DFT results

* Co4PtNi [P-6m2]: r²SCAN volume 11.7 Å³/atom